Calculated properties

Within r²SCAN, cubic TaMn₂Ga in Fm3̄m is found to have a mass density of 10.29 g/cc, an average distance from each atom to its closest neighbor of 2.663 Å, a cell parameter a of 6.151 Å and a mean Ta-site bond distance (CN = 8) of 2.663 Å.
ZrSn5Ga2O2 in Amm2 was studied in r²SCAN, where its mass density equals 6.893 g/cc, its average distance from each atom to its closest neighbor equals 2.529 Å, its cell parameter a equals 8.874 Å, its b-axis lattice constant equals 4.425 Å, its cell length c equals 10.51 Å and its mean Sn-site bond distance (CN = 2) equals 2.678 Å.
hexagonal CoCN₂ in P6₃/mmc was studied in r²SCAN, where its mass density equals 4.642 g/cc, its average distance from each atom to its closest neighbor equals 1.431 Å, its cell parameter a equals 2.987 Å, its cell length c equals 9.163 Å and its mean Co-site bond distance (CN = 6) equals 2.022 Å.
hexagonal CsY₂TlS₄ in P6̄m2 was studied in HSE06, where its mass density equals 4.849 g/cc, its average distance from each atom to its closest neighbor equals 2.910 Å, its cell parameter a equals 4.048 Å, its cell length c equals 15.53 Å and its mean S-site bond distance (CN = 3) equals 2.760 Å.
orthorhombic Ti₄ReCo in Cmmm was studied in r²SCAN, where its mass density equals 8.084 g/cc, its average distance from each atom to its closest neighbor equals 2.623 Å, its cell parameter a equals 4.322 Å, its b-axis lattice constant equals 9.596 Å, its cell length c equals 4.325 Å and its mean Re-site bond distance (CN = 8) equals 2.624 Å.
orthorhombic In₂LaPt in Cmcm was studied in r²SCAN, where its mass density equals 9.848 g/cc, its average distance from each atom to its closest neighbor equals 2.878 Å, its cell parameter a equals 4.613 Å, its b-axis lattice constant equals 10.91 Å, its cell length c equals 7.555 Å and its mean In-site bond distance (CN = 12) equals 3.233 Å.
monoclinic Y₃Sc₃AsTe₅ in Cm was studied in r²SCAN, where its mass density equals 5.731 g/cc, its average distance from each atom to its closest neighbor equals 2.800 Å, its cell parameter a equals 7.330 Å, its b-axis lattice constant equals 12.75 Å, its cell length c equals 7.314 Å and its conventional unit cell angle β equals 109.2 deg.
cubic Ag₇Tl in Fm3̄m was studied in r²SCAN, where its mass density equals 10.95 g/cc, its average distance from each atom to its closest neighbor equals 2.952 Å, its cell parameter a equals 8.349 Å and its mean Tl-site bond distance (CN = 12) equals 2.952 Å.